{"formula": "ordered Ge1.5Si1.5N4", "sg": "P-6, No. 174", "case": "Pb_Ge, substituted fraction x = 1/6", "xc": "HSE", "calculated largest gap near EF [eV]": 3.736, "calculated highest occupied to lowest unoccupied eigenvalue gap [eV]": 3.736}
{"formula": "TiNi5", "case": "(010)-oriented film, around 10 Å in thickness", "xc": "BEEF-vdW", "DOS near EF (about ±0.2 eV) [states/eV per atom]": 1.136}
{"formula": "TiNbSi4", "sg": "C2/m", "case": "(110) surface, 10.2 Å film", "xc": "MACE-MPA-0 (machine-learned potential)", "E_surf [J m⁻²]": 2.0}
{"formula": "Pd9NiIn2", "sg": "P4/mmm, No. 123", "case": "Ag_Pd (site 3 of 4), substituted fraction x = 1/18", "xc": "GGA-PBEsol", "DOS near EF (about ±0.4 eV) [states/eV per atom]": 1.019}
{"formula": "ordered Ga0.25Al0.75As", "sg": "P3m1, No. 156", "case": "Sn_Ga (site 2 of 2), doped with 25% tin", "xc": "mBEEF", "remark": "doubtful: the moment doesn't fit the electron count, so bands are partly filled on this k-mesh", "net spin magnetization integrated over the cell [μB]": 0.714, "largest atomic spin magnetic moment [μB]": 0.134}
{"formula": "ordered Cd0.2Zn0.8O", "sg": "I-4, No. 82", "case": "N_O (next to 1 Cd and 3 Zn), substituted fraction x = 1/15", "xc": "r2SCAN+D4", "net spin magnetization integrated over the cell [μB]": 1, "largest atomic spin magnetic moment [μB]": 0.574}
{"formula": "ScRuGa", "sg": "P-62m", "case": "neutral Sc-on-Ru antisite, 27-atom cell, from the pure elements", "xc": "r2SCAN+SOC", "remark": "doubtful: it includes the strain energy of another functional's geometry", "defect formation energy [eV]": 0.9}
{"formula": "TaNb4Si3", "sg": "C2/c, No. 15", "case": "Nb_Ta^0, 32-atom supercell, elemental reference states", "xc": "SOGGA", "remark": "doubtful: it includes the strain energy of another functional's geometry", "defect formation energy [eV]": -0.1}